DFT results

Formula; Symmetry; Case; Functional; Remark; Result
SiBr₂CH₃* → SiBrCH₃* + Br* on the Mo/Si-terminated (110) surface of tetragonal MoSi₂; -; -; r2SCAN+rVV10//rev-vdW-DF2; "the same calculation in rev-vdW-DF2 missed its lab check; no saddle, and the path may rise further"; E_max(proposed path) − E(adsorbed reactant) 0.15 eV
Ta-doped InGaZnO₄ (R3m, 11.1% of Zn sites substituted, 1.4×10²¹ cm⁻³); -; crystal with separate Ga and Zn layers, neutral dopants in a periodic supercell, undoped r2SCAN lattice parameters, Cs site symmetry, without SOC; HSE06 on r2SCAN geometries; "not checked against measurements; another form is close in energy, and other methods may prefer it"; "v_doped/v_undoped (band velocity at the Fermi surface, supercell folding corrected) 1.04; spectral weight retained by the unfolded band at EF 96 %; fraction of the band's weight on tantalum at the Fermi surface 1.5 %; pre-doping band weight on the replaced atom at EF 1.2 %"
monoclinic HfO2; P21/c; Ba on Hf's site next to a vacancy of O, on the O site with 3 Hf neighbours at a mean 2.08 Å, net spin 1 μB at charge -1 and 0 μB at charge -2; HSE; -; "ε(2−/1−) − Ev 5.17 eV; Ec − ε(2−/1−) 0.55 eV"
missing oxygen atom near the interface of o-HfO₂(100) on a-SiO₂; -; 1.8 Å into the orthorhombic HfO2 from interface 1, total charge 0, reaction: the O vacancy + H2 → 2 H on its cations; r2SCAN+rVV10; "one path at one site in one model; an end point may not be fully relaxed; not checked against measurements"; relative energy of the initial state (zero: separated neutral site and H₂ gas molecule) -0.03 eV